Calculated properties

1. NbC contact on GaP(001): DFT (r2SCAN) specific interfacial energy 0.552 J/m²
2. YGe on Si(111): DFT (r2SCAN) specific interfacial energy 0.660 J/m²
3. Ca5Ge3 contact on SiGe(001): DFT (r2SCAN) specific interfacial energy 0.158 J/m²
4. Cu contact on In2AsP(110): DFT (r2SCAN) specific interfacial energy 0.969 J/m²
5. Ti on ZnS(110): DFT (r2SCAN) specific interfacial energy -1.39 J/m²
6. Mo on InGaAs2(110): DFT (r2SCAN) specific interfacial energy 1.34 J/m²
7. TiAl on CdS(000-1): DFT (r2SCAN) specific interfacial energy -0.0946 J/m²
8. HfN on Ge(001): DFT (r2SCAN) specific interfacial energy 1.46 J/m²